zinc-blende InP (space group F-43m), interstitial Na, with the pure elements as reservoirs by r2SCAN+rVV10 with HSE06 band edges (remark: a lower state may be missing; not checked against measurements) → ΔHf (EF = E_VBM + Eg/2) -0.09 eV, equilibrium charge state for a mid-gap Fermi level 1 e
α-cristobalite SiO2(101) with 4.9 single silanols per nm², C atom (in C2H6AlO; bonded to 3 H and C) of the adsorbed product of the step O-AlEt2* + H2O → O-AlEt(OH)* + C2H6 (earlier: AlEt3 monomer binds at O-H and loses Et as C2H6), coverage 0.61 per nm² by HSE06 ΔSCF on r2SCAN+rVV10 geometries (remark: not checked against measurements; the product may have lower forms) → C 1s binding energy shift relative to C bonded to 3 H and C in gas-phase AlEt3 -0.53 eV
abstraction AlF3(g) + H(g) → AlF2(g) + HF(g) by PBE0-D3(BJ)//ωB97X-D3(BJ) → enthalpy change from reactants to products at 298 K 70.4 kJ mol⁻¹
amorphous-phase InGaZnO4, Zn atom (neighbours O at 1.86, 2.01, 2.03 and 2.12 Å; nearest metal Ga at 2.77 Å), undefected host, quenched structure no. 1 by r2SCAN ΔSCF (remark: not checked against measurements; a learned potential made the glass) → ΔEB(Zn 2p) with respect to the pristine-film Zn average 0.63 eV
gaseous RuF(OH), name: fluoro(hydroxo)ruthenium by r2SCAN-D4//ωB97X-D3(BJ) (remark: not checked against measurements; a ground state's spin is unsure) → AIE 9.24 eV
HfZrO4 (space group Pc), Y on Zr's site next to interstitial H, polar orthorhombic phase, Hf and Zr in alternate (001) planes, charge -2, C1 symmetry, local vibrational mode: the 2nd highest of 3 by r2SCAN → deuterium isotopic shift Δν in the harmonic approximation (D substituted for the defect H) -338.1 cm^-1, harmonic frequency ratio r = ω(H)/ω(D) for deuterium substitution of the defect's hydrogen 1.376
amorphous Al2O3 with 7.2 OH per nm², reaction Mo(C6H6)2 → Mo(C6H6)* + C6H6, 1.11 nm² cell, gas at 10 Pa by transition-state theory on HSE06-D3(BJ)//r2SCAN+rVV10 (remark: r2SCAN+rVV10 missed its lab check on sticking probabilities; a higher saddle may lie on the way; a lower path may exist; a structure isn't fully relaxed; an upper limit; one patch of a glass that a learned potential made; other bonds change too; the slab has a lower form) → lg(r_net / s⁻¹) per site, competing pathways excluded, T = 150 °C -9.1, lg(r_net / s⁻¹) per site, competing pathways excluded, T = 250 °C -7.2, lg(r_net / s⁻¹) per site, competing pathways excluded, T = 350 °C -5.9, lg(r_net / s⁻¹) per site, competing pathways excluded, T = 450 °C -4.9
gas-phase reaction SbMe2(NHMe) → SbMe2 + NHMe by a collision-limit estimate on ωB97M(2)//PBE0-D3(BJ) (remark: not checked against measurements) → upper-bound log10 k(p→∞) at 200 °C, with k in s⁻¹ -9.1, upper-bound log10 k(p→∞) at 300 °C, with k in s⁻¹ -4.3, upper-bound log10 k(p→∞) at 400 °C, with k in s⁻¹ -0.9